Simulation summary

PBEsol on HSE06 geometries predicts that the Ge_{Ga}–F_{i} center in wurtzite gallium(III) nitride (space group P63mc, No. 186) (charge +1, spin 1/2, about C1 symmetry, nucleus: Ga with 4 N at 1.94 to 2.00 Å, 1.94 Å from the atom with the most spin) (remark: this charge is never the stable one) has a ⁶⁹Ga nuclear quadrupole coupling eQV_zz/h of -17.1 MHz and a net unpaired spin inside the atomic Voronoi polyhedron of -0.004 electrons.